## tetragonal Lu2RhNi in P4/mmm
DFT (PBEsol) results
E_form: -0.7 eV per atom

## orthorhombic NaLiBeS2 in Ima2
DFT (PBEsol) results
total (electronic + ionic) dielectric constant: 15

## Al2Ga2P2AsSb in Pmm2
HSE06 hybrid DFT results
frequency of the lowest Γ-point optical mode (negative values denote imaginary frequencies): 74.65 cm^-1

## rhombohedral Ga2Al2BP5 in R3m
PET-OMAD-S (machine-learned potential) results
E_form: -0.3 eV per atom